First-principles data

formula, space group, case, method, remark, surface formation energy [J m-2]
Y6Mn3Ni7Ga2, C2/m, (001) surface, r2SCAN meta-GGA, -, 1.49
orthorhombic Ca2O5Rh, Pna2_1, (1 0 0) facet, r2SCAN meta-GGA, -, 0.91
Sc3Pt2In3, P-62m, (20-21) surface, r2SCAN meta-GGA, -, 1.27
rhombohedral As2GeIn3SbSn, R3m, (11-23) facet, r2SCAN meta-GGA, -, 0.66
Nb6Mn6Zn2GeSi3, P-6, (11-22) surface, r2SCAN meta-GGA, -, 2.02
trigonal Fe7O18Ta3, P312, (10-13) facet, r2SCAN meta-GGA, may be polar, 1.04
Na2Ti3N4, P-3m1, (01-14) surface, r2SCAN meta-GGA, -, 0.77
tetragonal As2Ba3InNaO5Sc2, I-4m2, (1 0 3) facet, r2SCAN meta-GGA, may be polar, 0.77
tetragonal Cd4Na3S8V, P-4, (1 1 0) facet, r²SCAN+rVV10, -, 0.46
NbMn2, Fd-3m, (311) surface, r²SCAN+rVV10, -, 2.58
triclinic B3MgN3Se, P-1, (0001) facet, r2SCAN meta-GGA, -, 0.03
rhombohedral AlMn3Y2, R-3m, (10-17) facet, r2SCAN meta-GGA, -, 1.42
Si5C2O14, P-4n2, (103) surface, r2SCAN meta-GGA, -, 0.97
monoclinic Sb2SnZn2, C2/m, (4 0 -1) facet, r²SCAN+rVV10, -, 0.56
orthorhombic FeGeNi, Cmcm, (0 1 1) facet, r2SCAN meta-GGA, -, 1.46
CuAu-type NiPt, -, (1 0 1) facet, r2SCAN meta-GGA, -, 1.77
trigonal Al2Be3C3, P3m1, (0001) facet, r2SCAN meta-GGA, -, 1.41
tetragonal Bi2NiO6, P4_2/mnm, (1 0 0) facet, r2SCAN meta-GGA, -, 1.03
tetragonal ordered MnRh2Sn0.5Ge0.5, P4/mmm, (1 1 1) facet, r2SCAN meta-GGA, -, 1.76
orthorhombic AgGaS4Zn2, Pmn2_1, (1 0 0) facet, r²SCAN+rVV10, -, 0.60
trigonal CuGa2Mn3, P-3m1, (11-20) facet, r2SCAN meta-GGA, -, 1.31
RbBaHgSb, P4/nmm, (201) surface, r2SCAN meta-GGA, -, 0.35
rhombohedral PbS2Sn, R-3m, (10-17) facet, r²SCAN+rVV10, -, 0.31
Al2SiO5, Pbam, (011) surface, r2SCAN meta-GGA, -, 1.51